Calculations on the reaction MoF6* + Si* → MoF5* + SiF* on Mo(321) precovered with 5.4 Si per nm² (1.11 nm² cell) with r2SCAN+rVV10//rev-vdW-DF2 (remark: the same calculation in rev-vdW-DF2 missed its lab check on clean surfaces' barriers; the barrier may be too low, as DFT didn't follow the whole path; DFT didn't follow the whole path) yield a ΔE‡ from the separately adsorbed reactants of 0.54 eV.

With optB88-vdW//rev-vdW-DF2, we obtain for CH2CH* + O* → C2H2* + OH* on Rh(100) (remark: the same calculation in rev-vdW-DF2 missed its lab check; a lower path, on which other bonds change too, may exist) a ΔE‡ from the separately adsorbed reactants of 1.20 eV.